Q: What does r2SCAN give for MgSc3GeN5 in Cmc21?
A: The calculated lowest direct bandgap is 0.56 eV.

Q: What does r²SCAN+rVV10 give for Ni2GeTe5 in R-3m?
A: The total magnetic moment per atom is 0.00 μB/atom.

Task: estimate the r2SCAN result for CoGa2 in P4/mmm.
Answer: ρ 7.85 g/cm³, E_coh 3.63 eV per atom and Fermi-level density of states 0.324 per eV per atom

Task: estimate the r²SCAN+DMFT at 600 K with a fixed double counting, paramagnetic result for Nb7WMn4Ge2 in Pmm2 (double counting: fixed, bands: r2scan, kelvin: 600).
Answer: DMFT gap in the paramagnetic phase 0.0 eV, DMFT quasiparticle mass enhancement m*/mb 1.50, electronic specific heat coefficient γ per formula unit from dynamical mean-field theory 34.9 mJ/(mol K²), largest long-time local moment (z component, paramagnetic DMFT) 0.76 Bohr magnetons and largest unscreened (instantaneous) local moment along one axis within DMFT 2.15 Bohr magnetons

Q: What does HSE06 with spin-orbit coupling give for HgBH3Te in I-4?
A: The difference between the direct and fundamental band gaps (HSE06+SOC) is 0.14 eV and the SOC-induced band gap narrowing (HSE06) is 0.06 eV.

Task: estimate the r2SCAN result for LaGaO2 in P4/nmm.
Answer: total magnetic moment per atom 0.00 μB/atom

Task: estimate the r2SCAN result for Mo3N2H in P6_3/mmc.
Answer: ρ 9.19 g/cm³, E_hull (compound itself excluded from the hull) 20 meV atom⁻¹, E_coh 5.20 eV per atom and Fermi-level density of states 0.23 per eV per atom

Task: estimate the r²SCAN+rVV10 result for Pt2ZrSe4 in P2_1/m.
Answer: volume per atom 22.0 A^3/atom

Q: What does PBEsol+DMFT at 600 K, paramagnetic give for ZnNiBO4 in Pnma (double counting: following, bands: pbesol, kelvin: 600)?
A: The DMFT band gap in the paramagnetic phase is 0.5 eV, the largest long-time local moment (z component, paramagnetic DMFT) is 1.02 Bohr magnetons and the largest unscreened (instantaneous) local moment along one axis within DMFT is 1.37 Bohr magnetons.

Task: estimate the r2SCAN result for Ti2ReIr in Cmcm.
Answer: ΔEf -0.84 eV per atom

Q: What does r²SCAN+rVV10 give for In2TeS5 in P1?
A: The volume per atom is 25.5 A^3/atom.

Task: estimate the r2SCAN result for SrMgFe2 in I4/mmm.
Answer: total magnetic moment per atom 0.00 μB/atom